Calculated properties

## F5H3K2 (space group C2)
HSE06 results
calculated band gap: 8.84 eV